MS0 gives the (010) surface of In2PSb (P21/m) (11.0 Å film) a density of states within about 0.2 eV of the Fermi level of 0.388 states/eV per atom.

r²SCAN predicts that a (110)-oriented Ru5ZrSc4 surface (P4/mmm) (slab thickness = 6.8 Å) has a density of states within about 0.2 eV of the Fermi level of 1.050 states/eV per atom.

HSE12+SOC gives the (110) surface of Ti2TaGe (P4/mmm) (7.0 Å film) a density of states within about 0.2 eV of the Fermi level of 0.492 states/eV per atom.

vdW-DF gives Ni2PdFe2Mn (P4mm) a density of states within about 0.2 eV of the Fermi level of 0.747 states/eV per atom, a spin polarisation near the Fermi level of -50.30 % and a largest spin moment on one atom of 3.411 μB.

r²SCAN+rVV10 gives a (0001)-oriented Al3Ir surface (P63/mmc) (slab thickness = 7.7 Å) a density of states within about 0.2 eV of the Fermi level of 0.611 states/eV per atom.

GGA-PBEsol gives a (110)-oriented ZnPd2Sc3 surface (P4/mmm) (slab thickness = 9.3 Å) a density of states within about 0.2 eV of the Fermi level of 0.792 states/eV per atom.

r²SCAN predicts that Pt7Hf (I4/mmm) has a density of states within about 0.2 eV of the Fermi level of 0.844 states/eV per atom.

r²SCAN+D3(BJ) predicts that a (110)-oriented TiHf4N5 surface (I4/m) (slab thickness = 14.9 Å) has a density of states within about 0.2 eV of the Fermi level of 0.405 states/eV per atom.

GGA-PBEsol predicts that a (101)-oriented ScBaAs surface (P4/nmm) (slab thickness = 15.9 Å) has a density of states within about 0.2 eV of the Fermi level of 1.180 states/eV per atom.

GGA-PBEsol gives a (110)-oriented Cr5V4 surface (I4/mmm) (slab thickness = 18.3 Å) a density of states within about 0.2 eV of the Fermi level of 0.841 states/eV per atom.

N12 gives a (010)-oriented Bi2SnIn2Ca surface (Pmc21) (slab thickness = 10.7 Å) a density of states within about 0.2 eV of the Fermi level of 0.385 states/eV per atom.

GGA-PBEsol predicts that a (110)-oriented Pd2PtFe3 surface (Pmmm) (slab thickness = 4.3 Å) has a density of states within about 0.2 eV of the Fermi level of 0.892 states/eV per atom and a largest spin moment on one atom of 3.026 μB.